Calculated properties

Ca incorporated on the Zr sublattice paired with Ta incorporated on the Zr sublattice in monoclinic ZrO2 in P2_1/c (charge 0, spin 1/2, about C1 symmetry, nucleus: Ta with 7 O at 1.85 to 2.27 Å, part of the defect, 4.4 Å from the atom with the most spin) was studied in PBEsol on HSE06 geometries (remark: transition-metal guests' couplings missed their lab check; this charge is never the stable one; the PAW potential made test molecules' isotropic parts too large; the isotropic part lacks core polarization), where its ¹⁸¹Ta isotropic hyperfine constant a equals -1.41 MHz.

The reaction SiH3CH3(g) + H* → SiH2CH3* + H2(g) (exchange with a surface group; the two bonds swap partners) at a surface Si atom on H-covered Si(111) (surface supercell of 1.15 nm²) was studied in RPBE//r²SCAN+rVV10 (remark: not checked against measurements), where its ΔE‡ (from the adsorbed state) equals 2.57 eV, its ETS relative to separated reactants equals 2.70 eV, its reverse barrier from the adsorbed products equals 2.56 eV and its Ea,overall incl. desorption (largest energy increase from any state to a later one) equals 2.70 eV.

The reaction Si-F + H2S → Si-SH + HF of one molecule with one Si-F bond in amorphous Si36F8O68 representing fluorosilicate glass (SiOF) with 7 at.% F (single 1.58 Å bond chosen as typical, d(Si–F) = 1.58 Å and d(Si–O) = 1.61, 1.61, 1.61 Å at the attacked Si, leaving F coordinated to 1 Si) was studied in PBE0-D3(BJ) on r²SCAN+rVV10 geometries (remark: the glass is a bond-switching model), where its calculated supercell bandgap at the Γ point prior to insertion of the molecule equals 8.41 eV, its calculated cell bandgap at the Γ point with the molecule adjacent, prior to reaction equals 6.23 eV, its calculated zone-centre energy gap of the cell at the reaction's saddle point equals 8.07 eV and its calculated cell bandgap at the Γ point after the reaction equals 6.62 eV.

Within r²SCAN-D4//ωB97X-D3(BJ), the gas-phase ligand-exchange reaction IrH(CO)4 + Zn(C2H5)2 → Ir(C2H5)(CO)4 + ZnH(C2H5) (remark: not checked against measurements) is found to have a ΔH of reaction at 298 K of 41.3 kJ/mol.

Within harmonic transition-state theory on rev-vdW-DF2, the elementary step IrF2* + H* → IrF* + HF* on Ir(100) (remark: this method missed its lab check on barriers) is found to have a log10(kf/s⁻¹) at 200 °C, per site at unit coverages of 7.5, a log10(kf/s⁻¹) at 300 °C, per site at unit coverages of 8.5, a log10(kf/s⁻¹) at 400 °C, per site at unit coverages of 9.1 and a log10 of the reverse rate constant in s⁻¹ at 300 °C, per site at unit coverages of 5.0.

Within HSE06//r²SCAN+rVV10, the removal of one surface atom as H2O(g) on bare SrO-terminated tetragonal SrTiO3(001) after adsorption of 14.9 HF per nm² (cell area 1.21 nm²) (remark: not checked against measurements; a rebuilt layer, which a real surface needn't reach; an upper bound) is found to have a ΔE_removal at the most favorable site found, with any ligands drawn from the surface of 0.74 eV.

An O atom (neighbours Ga at 1.83 Å (which has 4 O), Zn at 1.92 Å (4 O), In at 2.09 Å (6 O)) in amorphous oxide with a metal composition of In:Ga:Zn = 1:1:4 (melt-quench model no. 6, without defects, 1 eV smearing, energy calibration from the experimental ZnO peak position) was studied in r²SCAN with a full core hole (remark: not checked against measurements; a learned potential made the glass), where its absolute height of the 1st of 3 peaks in the oxygen K-edge absorption spectrum equals 1.13 Mb, its X-ray absorption cross-section σ at the 2nd of 3 O K-edge peaks equals 1.03 Mb and its σ_abs at the 3rd of 3 O K-edge peaks equals 0.61 Mb.

an isolated pair of neutral Hf and Hg atoms (lowest electronic state found, relative to the separate atoms) was studied in scalar-relativistic LDA (remark: not checked against measurements), where its E_int at R = 1 Å equals 310.8 eV.

the gas-phase dissociative electron attachment e⁻ + NbO(OH)(OiPr)2 → Nb(OH)(OiPr)2 + O⁻ was studied in B2GP-PLYP-D3(BJ)//ωB97X-D3(BJ) (remark: not checked against measurements; a ground state's spin is unsure), where its thermodynamic threshold energy at 0 K equals 6.55 eV.

interstitial H near the interface of HfO2 on GaAs(110) (1.7 Å into the amorphous HfO2 from interface 2, the lower (110) face of GaAs against HfO2, bonded to 1 O at charge +1, bonded to 1 Ga + 1 Hf at charge -1) was studied in TASK (remark: one site in one model; shallow levels aren't counted; its depth differs with its charge), where its preferred charge state in the p-type limit (Fermi level at the GaAs VBM) equals 1 e and its stable defect charge state at EF = EC of GaAs equals -1 e.

solid Al(C9H15N2)2(Me) (C9H15N2 has SMILES CC(C)(C)NCc1ccc[n-]1) (molecular crystal, space group P21/c, 8 formula units per primitive cell) was studied in rev-vdW-DF2, where its mean bond length ⟨d(Al–N)⟩ equals 1.917 angstrom, its mean bond length ⟨d(Al–C)⟩ equals 1.958 angstrom, its min. intermol. C-H dist. equals 2.49 angstrom, its shortest H···H contact between neighboring molecules equals 2.22 angstrom, its min. intermol. N-H dist. equals 2.73 angstrom and its min. intermol. Al-C dist. equals 4.37 angstrom.

Within r2SCAN meta-GGA, In incorporated on the Hf sublattice paired with Ti incorporated on the Hf sublattice in monoclinic HfO2 (charge -1, atom: In with 7 O at 2.11 to 2.40 Å, part of the defect) is found to have a ground-state Bader charge of In of 2.01 e.

the third transition state in the aqueous oxidation of the Ge-Si bond of Ge(OH)F2-SiH3 (a cluster model of SiGe) by HO2⁻ (3 further explicit waters, etchant at 1 mol/L, multistep oxidation; at this point: 2 Ge-O bonds form and O-O breaks) was studied in ωB97M-V/SMD//B3LYP-D4, where its partial charge on the central Ge from IAO population analysis equals 1.00 e, its IAO partial charge of the leaving silicon atom equals 1.02 e and its Wiberg index of the developing Ge···O bond equals 0.33.

An O atom (bonded to 3 In and 1 Ga; 2.23 Å from the defect) at an O vacancy (charge +2; the missing O was bonded to 2 In and 2 Ga; nearest metals Ga at 2.2 Å, Ga at 2.3 Å, In at 2.3 Å, In at 2.4 Å and Ga at 3.6 Å) in In-Ga-O in the amorphous phase (In:Ga at. ratio 3:1) was studied in HSE06 on r²SCAN geometries (remark: such values missed their lab check; a learned potential made the glass), where its ¹⁷O NMR quadrupolar coupling parameter C_Q equals 2.92 MHz.

Within r²SCAN+rVV10, Fe_5 on O-terminated TiN(111), O filling every site of the next N layer (no chemical reaction with the support) (remark: this method missed its lab check; a larger cell may hold a lower, longer shape; an idealized termination) is found to have an E(heaped or upright) − E(flat-lying) of -0.21 eV.

Within optB88-vdW//rev-vdW-DF2, the reaction Ru(chd)(CO)3* → Ru(CO)3* + chd* on Al-terminated RuAl(100) precovered with 1.9 CH3CH(CH2)CH3 per nm² (1.61 nm² cell, chd: 1,3-cyclohexadiene) (remark: the same calculation in rev-vdW-DF2 missed its lab check on clean surfaces' barriers; a lower path may have been missed; DFT didn't follow the whole path) is found to have a forward barrier Ea,fwd, referenced to the adsorbed reactant of 0.63 eV.